ordered Cd0.125Mg0.875O (P3m1) by HSE06 → volume 12 Å³ per atom
Mg2C (Fm-3m) by vdW-DF3-opt1 → volume 13 Å³ per atom
Pd1 Ti5 (P4/mmm) by LDA → volume 16 Å³ per atom
Cd3 Mg1 S2 Se2 (R3m), (0001)-plane biaxial strain: +1% by HSE06 → volume 21 Å³ per atom